Computed values

We ran r2SCAN on strontium chromate(VI) (SrCrO₄) [I4₁/a] and found that its formation energy per atom is -2.55 eV per atom. As measured, SrCrO4 (monoclinic, P21/c) has a formation enthalpy of -1435 kJ/mol.
When a (101)-oriented Nb₂TaO₆ surface [P-42₁m] is calculated with r2SCAN, the vacuum work function is 4.55 eV.
When Mg₂Ba₃K₂H₁₂ [R-3m] is calculated with r2SCAN, the bulk modulus B_0 is 29 GPa.
When MnMg₂N₂ [C2/m] is calculated with r2SCAN+rVV10, the density ρ is 3.74 g/cm³, the decomposition energy ΔE_d (compound minus competing phases) is 71 meV atom⁻¹ and the cohesive energy per atom is 4.13 eV per atom.